At the PBEsol level, Mo(110)-supported Re4 cluster (prior to any reaction with the substrate) (remark: the same calculation in r2SCAN+rVV10 missed its lab check) shows an energy difference between heaped or upright and flat-lying structures (former minus latter) of 2.21 eV.
According to optB88-vdW on rev-vdW-DF2 geometries, an ordered monolayer of the carboxylic acid C5H10O2 (R-COOH → RCOO* + ½ H2, R = butyl) on clean Pd(111) single-crystal surface (Γ = 5.09 molecules nm⁻², 1/cell) (remark: this kind of calculation missed its lab check; r2SCAN+rVV10's magnetism here may be an artefact; such changes were mostly too negative; noisy by about 0.05 eV) has a coating-induced work function change of -1.38 eV.
According to r²SCAN on r²SCAN+rVV10 geometries, a C atom (in C4H12NO3Si; bonded to N and 3 C) of the adsorbed product of the step O-SiH2(NHtBu)* + O3 → O-SiH(NHtBu)(OOOH)* (earlier: SiH2(NHtBu)2 binds at O-H and loses NHtBu as tBuNH2) on α-cristobalite SiO2(101) slab with single (Q3) silanols at a coverage of 4.9 nm⁻² (0.61 nm⁻² coverage) (remark: the product may have lower forms) has a ground-state QTAIM charge of C of 0.38 e, a final-state partial charge on C from Bader analysis, including the charge of the core hole of -0.70 e and a ΔN_Bader of the adsorbate (core-hole state minus ground state, overestimates charge transfer) of 0.09.
According to B3LYP-D4/C-PCM, the first intermediate in the aqueous cleavage of the Hf-O bond of Hf(OH)3-OTi(OH)3 (a cluster model of doped or mixed HfO2) by HCl (3 further explicit waters, etchant at 1 mol/L, its parts already together, a path on which the metal first binds the new group; at this point: with the bond whole and a new group other than water on the metal) has an angle θ between the newly formed bond and the bond to the leaving group (LG) of 85 degrees.
At the r²SCAN+rVV10 level, the etch step H2O2(g) → H2O (near the surface, with no covalent bond to it) + O (on the site's neighbour Si and a further C), with the surface's Si-C parted (the first reaction of H2O2 near the C-Si back bond of (*Si)3CH) on (000-1) face of 4H-SiC with one hydrogen atom bonded to every surface carbon atom (0.98 nm² surface cell) (remark: on the hexagonally stacked one of this polytype's two terraces) shows a calculated electronic gap of the starting thin slab model, counting surface states of 2.93 eV and a calculated gap between the highest occupied and lowest unoccupied levels of the thin slab with adsorbed products, including surface states of 2.86 eV.
According to HSE06, a Si atom (bonded to 3 O at 1.62 to 1.67 Å and 1 Si at 2.51 Å; 1.4 Å from the defect's centre; 2.4 Å into the amorphous SiO2 from the Si/SiO2 interface at the channel's upper face) at an O vacancy (charge 0; 2.2 Å into the amorphous SiO2 from the Si/SiO2 interface at the channel's upper face) in a stack of ZrO2/SiO2 (IL)/Si(001) (remark: one small model of the interface) has a net charge on Si from ground-state IAO population analysis of 1.38 e.
At the r²SCAN on r²SCAN+rVV10 geometries level, the reaction Al-N + CH3OH → Al-OCH3 + H-N of one molecule with one Al-N bond in amorphous AlN (at one 1.87 Å bond picked as typical, with the attacked Al bonded to 4 N, and the leaving N to 3 Al at angles of 110° and 114° to the bond) (remark: the same calculation in r2SCAN+rVV10 missed its lab check on reaction energies; a learned potential made the glass; other bonds change too; the search is unsure in glasses with a metal; the molecule splits at another bond first; the attacked bond doesn't fully break) shows a net reaction energy E_rxn (reference: molecule in vacuum and empty glass matrix, negative values favorable) of 4.55 eV.
At the RPBE//rev-vdW-DF2 level, the reaction NH3* → NH2* + H* on Ru(10-15) precovered with 8.9 NH per nm² (1.35 nm² cell) shows an E_TS − E_IS, with the adsorbed reactant as initial state of 1.31 eV, an E_a,rev (from separately adsorbed products) of 1.59 eV, an apparent activation energy relative to the gas-phase reactant of 1.31 eV and an E_TS(covered) − E_TS(clean), both relative to the gas phase of 1.22 eV.